{"formula": "TiBi4", "sg": "P4/mcc", "xc": "r²SCAN+rVV10", "E_form [eV atom⁻¹]": -0.05}
{"formula": "potassium palladium plutonium oxide (K2PdPuO6)", "sg": "I4/mmm, no. 139", "xc": "DFT (r2SCAN)", "E_form [eV atom⁻¹]": -1.81}
{"formula": "intermetallic Mg5Ag4Au", "sg": "P4/mmm, no. 123", "xc": "DFT (r2SCAN)", "E_form [eV atom⁻¹]": -0.29}
{"formula": "intermetallic Sc4PdPt3", "sg": "P4/mmm, no. 123", "xc": "DFT (r2SCAN)", "E_form [eV atom⁻¹]": -1.22}